First-principles data

When lithium metatitanate (No. 44) is calculated with HSE (remark: without LO-TO splitting), the top zone-centre optical mode is 653 cm^-1. We ran HSE on huntite-type SmAl3B4O12 (remark: 4f levels left out) and found that its computed minimum direct energy gap is 7.32 eV. When B20 cobalt monosilicide (No. 198) is calculated with r²SCAN (remark: only rough, in a semimetal), the second-largest principal plasma energy ħω_p as a fraction of the largest is 1. When PbSbO2Cl (No. 63) is calculated with HSE, the ion-clamped dielectric constant is 4.94, the lowest optical phonon frequency at Γ is 50 cm^-1 and the highest optical phonon frequency for q → 0 including the nonanalytic term is 619 cm^-1. When antifluorite potassium hexachlorostannate is calculated with DD-r2SCANH with spin-orbit coupling, the excess of the smallest direct bandgap over the fundamental bandgap at the DD-r2SCANH level is 0.00 eV. When PbGa5Ba5 (No. 187) is calculated with anisotropic Eliashberg theory in PBEsol, the superconducting critical temperature Tc (anisotropic Migdal–Eliashberg) is 0.8 K. We ran r²SCAN on LiSrN (Pnma) and found that its static dielectric constant ε0 is 13.1. When In9HgNi2 (No. 191) is calculated with r²SCAN, the volumetric mass density is 8.02 g/cm3, the atomization energy per atom is 2.71 eV per atom and the electronic density of states at the Fermi level N(EF) is 0.23 per eV per atom. We ran HSE on phosphorus oxynitride (No. 24) and found that its volume is 12.7 Å3/atom. We ran r²SCAN on Rb2N3Br (No. 140) and found that its computed Eg is 4.47 eV. We ran r²SCAN on HfNbS4 (P2/m) and found that its volume is 21.8 Å3/atom. We ran r²SCAN on BiLi2Sb (No. 123) and found that its transparency bandwidth above the lowest plasmon energy is 0.00 eV, its spectral width of the hyperbolic region is 1.47 eV, its chroma C* is 2, its L* value is 85, its a* (CIE 1976 L*a*b*) is -1 and its color coordinate b* is -1. We ran r²SCAN on Sn5AgSb3P (No. 160) (wavelength: 633, thickness: 10) and found that its minimum plasma energy over polarizations is 4.13 eV, its second-largest principal plasma energy ħω_p as a fraction of the largest is 1, its reflectivity at 633 nm is 80 %, its localized surface plasmon resonance quality factor −ε1/ε2 at 633 nm is 0.97, its L* value is 92 and its a* (CIE 1976 L*a*b*) is 0.00. When double perovskite MoMgBa2O6 (gap: G0W0, wavelength: 589, thickness: 500) is calculated with an independent-particle absorption spectrum (r2SCAN, shifted to G0W0's gap), the computed optical absorption edge minus bandgap is 0.31 eV, the 589 nm refractive index is 2.23 and the 589 nm birefringence is 0.000. We ran GGA-PBEsol on Li4O2F3 (No. 166) (remark: the magnetic order is undecided) and found that its maximum magnetic moment on an individual atom is 0.32 μ_B, its μ_0M_s is 0.16 T, its spin polarization ratio at the Fermi energy (absolute value) is 98 % and its lowest energy among non-FM spin configurations, referenced to FM is 0.0 meV per magnetic atom. We ran r2SCAN+rVV10 on boron thiophosphate (No. 23) and found that its volumetric mass density is 2.17 g/cm3 and its atomization energy per atom is 4.05 eV per atom. Experiment gives it a density of 2.12 g/cm³ (α, orthorhombic, calculated from measured lattice parameters, X-ray).